- ordered Mg<sub>1.5</sub>Zn<sub>0.5</sub>OS (C2, No. 5): LDA energy of mixing ΔE<sub>mix</sub> (reference states: Zn<sub>2</sub>OS and Mg<sub>2</sub>OS, both in space group I-42d) -0.633 meV/atom